Calculated properties

| compound | symmetry | case | method | result |
|---|---|---|---|---|
| tetragonal Hf₄ZnGa | I422, No. 97 | - | revTPSS | DOS within ~0.2 eV of E_F 0.858 states/eV per atom |
| orthorhombic HfTiC | Pmn2₁, No. 31 | - | GGA-PBEsol | DOS within ~0.2 eV of E_F 0.646 states/eV per atom; G_Hill 103.7 GPa; VRH Young's modulus 262.1 GPa; Drude plasma energy ħω_p averaged over directions 3.632 eV; ρ × λ (directional average) 13.20 10⁻¹⁶ Ω m²; Poisson's ratio ν_H in the Hill approximation 0.264 |
| tetragonal Zr₂Cd | I4/mmm, No. 139 | - | SG4 | DOS within ~0.2 eV of E_F 0.853 states/eV per atom; average v_F 3.395 10⁵ m/s |
| tetragonal Ti₃NbCu₂ | P4/mmm, No. 123 | - | optB86b-vdW | DOS within ~0.2 eV of E_F 1.486 states/eV per atom |
| orthorhombic WMoRu₃Rh₃ | Amm2, No. 38 | - | HISS | DOS within ~0.2 eV of E_F 0.343 states/eV per atom |
| tetragonal TaW₅Nb₂ | I4/mmm, No. 139 | using the TaW₅Mo₂ cell parameters | r²SCAN | DOS within ~0.2 eV of E_F 0.429 states/eV per atom |
| orthorhombic La₄PtIn₃ | Pmm2, No. 25 | - | vdW-DF2 | DOS within ~0.2 eV of E_F 1.305 states/eV per atom |
| hexagonal Sc₂CSb | P6₃/mmc, No. 194 | - | SCAN | DOS within ~0.2 eV of E_F 0.285 states/eV per atom |